According to DFT (PBEsol), the point defect Pt_Cu in stannite HgCu2GeS4 (space group I-42m, No. 121) (25% Pt substitution) has a calculated E_gap (HOMO-LUMO) of 0.000 eV.
According to DFT-LDA, Re substituting for W in WAlO4 (space group C2/m) (1 in 6) has a calculated E_gap (HOMO-LUMO) of 0.188 eV.
At the WC level, SnGe5 (space group P63mc, No. 186) shows a calculated E_gap (HOMO-LUMO) of 0.000 eV.
At the HSE06 hybrid DFT level, CrCa2PO7 (space group Cm, No. 8) shows a calculated E_gap (HOMO-LUMO) of 2.343 eV and a largest on-site spin moment of 0.834 Bohr magnetons.
According to r2SCAN meta-GGA, the point defect Si_O in delafossite CuYO2 (space group R-3m, No. 166) (6.25% Si substitution) has a calculated E_gap (HOMO-LUMO) of 0.406 eV.
At the MN15 level, the point defect Bi_Sn in GaSnF5 (space group C2/c, No. 15) (1 in every 4 substituted) shows a calculated E_gap (HOMO-LUMO) of 3.536 eV, a net μ_spin per cell of 1 Bohr magnetons and a largest on-site spin moment of 0.429 Bohr magnetons.
According to HSE06 hybrid DFT, the point defect Ge_Ga (site 6 of 7) in Ga7InP5As3 (space group Cm, No. 8) (7.14% Ge substitution) has a calculated E_gap (HOMO-LUMO) of 0.000 eV.
According to r²SCAN+D3(BJ)-ATM, Ti substituting for Cu in chalcostibite CuSbS2 (space group Pnma) (25% Ti) has a calculated E_gap (HOMO-LUMO) of 0.000 eV.